Calculated properties

1. Mg₅O₂Te₃ (I4̄m2, No. 119): r²SCAN electron effective mass m* 0.24 m0
2. RbIBr2 (R-3m): PBEsol+D4 electron effective mass m* 0.67 m0
3. ordered In₀.₂₅Ga₀.₂₅Al₀.₅Sb (Pmm2, No. 25): PBEsol electron effective mass m* 0.12 m0
4. Ba₃Ga₂O₆ (I4/mmm, No. 139): LDA electron effective mass m* 0.37 m0